First-principles data

## In$_{3}$Se$_{2}$ (Fdd2), (1 0 0) surface plane, 6.1 Å thick layer
DFT-HSE06 results
remark: doubtful: it includes the strain energy of another functional's geometry
surface formation energy: 0.16 J m⁻²

## HfLi4Hg (C2/m)
BEEF-vdW results
remark: doubtful: it relaxed to a cell whose proportions differ from the given one's by over 8%
enthalpy of formation: 0.13 eV per atom

## AlMoTaTi (P4mm)
PET-MAD-S 1.6 (machine-learned potential) results
remark: without LO-TO splitting
top zone-centre optical mode: 311 cm^-1

## CuAsSe (Pnma), (1 0 0) surface plane, 5.8 Å thick layer
DFT-HSE06 results
ionization potential (IP): 4.86 eV